Computed values

## amorphous C67H33 at 2.518 g/cm³
r2SCAN+rVV10 results
remark: a learned potential made the glass; the glass is under strong stress; this method failed its lab check; its conductivities tend to be low
Allen-Feldman thermal conductivity (100 K): 0.416 W/(m K)
Allen-Feldman thermal conductivity (150 K): 0.756 W/(m K)
Allen-Feldman thermal conductivity (200 K): 1.09 W/(m K)
Allen-Feldman thermal conductivity (250 K): 1.39 W/(m K)
Allen-Feldman thermal conductivity (400 K): 2.05 W/(m K)
Allen-Feldman thermal conductivity (500 K): 2.32 W/(m K)

## amorphous (HfO<sub>2</sub>)<sub>0.654</sub>(La<sub>2</sub>O<sub>3</sub>)<sub>0.117</sub>(Y<sub>2</sub>O<sub>3</sub>)<sub>0.117</sub>(SiO<sub>2</sub>)<sub>0.111</sub>
r2SCAN+rVV10 results
remark: a learned potential made the glass; this method failed its lab check; its conductivities tend to be low
Allen-Feldman thermal conductivity (600 K): 0.904 W/(m K)

## melt-quenched amorphous HfAlZrOx (Hf:Al:Zr = 51:36:13)
r2SCAN+rVV10 results
remark: a learned potential made the glass; this method failed its lab check; its conductivities tend to be low
Allen-Feldman thermal conductivity (600 K): 1.05 W/(m K)

## amorphous (SiO<sub>2</sub>)<sub>0.635</sub>(TiO<sub>2</sub>)<sub>0.26</sub>(Al<sub>2</sub>O<sub>3</sub>)<sub>0.042</sub>(ZrO<sub>2</sub>)<sub>0.062</sub>
r2SCAN+rVV10 results
remark: a learned potential made the glass; this method failed its lab check; its conductivities tend to be low
Allen-Feldman thermal conductivity (600 K): 1.06 W/(m K)

## amorphous Ga<sub>30</sub>As<sub>6</sub>Te<sub>64</sub> (at.%)
r2SCAN+rVV10 results
remark: a learned potential made the glass; this method failed its lab check; its conductivities tend to be low
Allen-Feldman thermal conductivity (600 K): 0.144 W/(m K)

## amorphous Ge<sub>28</sub>Se<sub>16</sub>S<sub>56</sub> (at.%)
r2SCAN+rVV10 results
remark: a learned potential made the glass; this method failed its lab check; its conductivities tend to be low
Allen-Feldman thermal conductivity (100 K): 0.137 W/(m K)
Allen-Feldman thermal conductivity (150 K): 0.152 W/(m K)
Allen-Feldman thermal conductivity (200 K): 0.160 W/(m K)
Allen-Feldman thermal conductivity (250 K): 0.165 W/(m K)
Allen-Feldman thermal conductivity (400 K): 0.171 W/(m K)
Allen-Feldman thermal conductivity (500 K): 0.173 W/(m K)

## amorphous (TiO<sub>2</sub>)<sub>0.675</sub>(Bi<sub>2</sub>O<sub>3</sub>)<sub>0.325</sub>
r2SCAN+rVV10 results
remark: a learned potential made the glass; this method failed its lab check; its conductivities tend to be low
Allen-Feldman thermal conductivity (600 K): 0.856 W/(m K)

## amorphous As30Ge12S32Te26
r2SCAN+rVV10 results
remark: a learned potential made the glass; this method failed its lab check; its conductivities tend to be low
Allen-Feldman thermal conductivity (600 K): 0.145 W/(m K)